Task: estimate the DD-RSH-CAM result for interstitial P in stibnite Sb2S3 (Pnma) (remark: a lower state may be missing; this method missed its lab check).
Answer: transition level above valence band (+3/+1) 0.98 eV, transition level below conduction band (+3/+1) 0.83 eV, transition level above valence band (+1/-1) 1.11 eV and transition level below conduction band (+1/-1) 0.70 eV

Q: What does r2SCAN meta-GGA give for decohesion at a (10$\bar{1}$0) layer of silicon atoms substituting for nitrogen in TaN (P$\bar{6}$m2) (WC-type structure, 2.95 Si per nm² or 1 per 4 primitive cells of the plane, neutral cell, cut between atomic planes 1.70 Å apart, with N outermost on one side and Ta on the other) (remark: r2SCAN probably overstates the clean faces' magnetism; the guest affects this cut only indirectly)?
A: The largest atomic magnetic moment (at a rigid opening of 2.2 Å) is 0.13 μB and the largest atomic magnetic moment (rigidly separated, far apart) is 0.10 μB.

Task: estimate the DFT-LDA result for Co at the Σ17 (410)[001] symmetric tilt grain boundary in fcc Cu (substituting for Cu, 3.79 solute atoms per nm²).
Answer: magnetic moment of the Co solute 1.55 μB

Q: What does harmonic transition-state theory on r²SCAN+rVV10//rev-vdW-DF2 give for the reaction Al(CH3CH(CH2)CH3)(acac)* → Al(acac)* + CH3CH(CH2)CH3* on Al/Cu-terminated θ-CuAl2(101) (acac: acetylacetonate) (remark: the same calculation in rev-vdW-DF2 missed its lab check on barriers)?
A: The log10 of the forward rate constant in s⁻¹ (200 °C) is 3.2, the log10 of the forward rate constant in s⁻¹ (300 °C) is 4.9, the log10 of the forward rate constant in s⁻¹ (400 °C) is 6.1 and the log10 of the backward rate constant in s⁻¹ (300 °C, per site at unit coverages) is 8.6.

Task: estimate the HSE06 hybrid DFT result for a P dopant on a Si site next to a Sc dopant on a Si site (P$_{Si}$–Sc$_{Si}$) in 4H-SiC (in its lowest form at each charge) (remark: not checked against measurements).
Answer: relaxation volume (charge +1, Fermi level at the valence band top) 6.3 Å³, relaxation volume (charge +1, Fermi level at the conduction band bottom) 6.7 Å³, slope of the formation energy with tensile biaxial strain in the (001) plane (charge +1, Fermi level at the valence band top) -256 meV/%, slope of the formation energy with tensile strain under uniaxial stress along [100] (charge +1, Fermi level at the valence band top, minimum over orientations) -123 meV/% and slope of the formation energy with tensile strain under uniaxial stress along [100] (charge +1, Fermi level at the valence band top, maximum over orientations) -84 meV/%

Q: What does binary-encounter-Bethe (BEB) theory on G0W0 levels//ωB97X-D3(BJ) give for gaseous P(SH)3 (name: tris(sulfanyl)phosphine) (remark: not checked against measurements)?
A: The electron energy at the peak of the ionization cross section is 60 eV.

Task: estimate the HSE06 on r²SCAN+rVV10 geometries result for polar orthorhombic (Pca21) ZrO2 with Sr on 6.25% of the cation sites and compensating vacancies on 3.12% of the O sites (clamped to the polar phase's (001) plane at -2% biaxial strain, in its own lowest orientation, one quasi-random Zr30Sr2O62 cell) (remark: not checked against measurements).
Answer: calculated band gap (counting any defect levels) 5.09 eV

Q: What does rev-vdW-DF2 on r²SCAN+rVV10 geometries give for one triplet O2 molecule in HfAl$_{2}$O$_{5}$ (amorphous) (at one cell's bottleneck, in a ring of 3 Al, 1 Hf and 4 O atoms, centred 1.84 Å from the nearest atom of the undisturbed glass, closest contact O to O 2.11 Å) (remark: not checked against measurements; a learned potential made the glass; bonds of the glass change; the search can miss sites where the gas takes an electron or reacts; for the intact gas, which may also react with the glass; the gas is partly an ion, which semilocal DFT favours; some of the gas's spin passes to the glass; another electronic state may be lower; a lower path may be missing)?
A: The barrier to permeation (highest point of the easiest path through the glass, relative to the free gas) is 3.20 eV and the barrier to diffusion (highest point of the easiest path through the glass, relative to the lowest site) is 2.46 eV.

Q: What does rev-vdW-DF2 with spin-orbit coupling give for a van der Waals bilayer of WSSe in AbA BcB registry with the Se sides of its two Se-W-S layers facing each other (at -2% biaxial strain, sites lettered from the bottom, anions in capitals) (remark: not checked against measurements)?
A: The calculated band gap is 1.14 eV.

Task: estimate the r²SCAN on r²SCAN+rVV10 geometries result for an isolated slab with 6 metal-atom layers built from bulk ferroelectric Pca21 Hf$_{0.5}$Zr$_{0.5}$O$_{2}$ in the (001) orientation (polar axis c, Hf and Zr in alternate planes, with 1 × (NH2⁻ added on the positive face and H⁺ added on the negative face) per 26 Å² cell) (remark: not checked against measurements; rough, as the bare film leaves this phase).
Answer: energy change from the bare film (per pair of charges put on the faces, taking up NH3, negative if favorable) -0.046 eV

Task: estimate the rev-vdW-DF2 result for the reaction SiClI3* → SiClI2* + I* on Si-terminated HfSi(210) (axes b < c < a) (remark: it probably has a faster way to split).
Answer: Si-I distance in the transition state (breaking bond) 3.41 Å, magnitude of the transition state's imaginary frequency (rigid slab) 16 cm-1, net Bader charge on the adsorbate in the transition state -1.44 e and zero-point correction to the forward barrier 0.00 eV

Q: What does r²SCAN+rVV10 give for the etch step *Ga + *OH + HCl(g) + H2O(g) → *Ga-Cl + H2O(g) + H2O(g) (HCl turning OH into H2O, with H2O as the proton's relay) on GaAs(110) whose top Ga and As atoms carry one OH and one H respectively (1.35 nm² cell) (remark: the saddle covers only a later part of the step; the saddle may be that of another motion; the surface is metastable, as it has a lower form)?
A: The Bader charge of the reacting Ga atom at the transition state is 1.12 e and the Bader charge of the reacting Cl atom at the transition state is -0.75 e.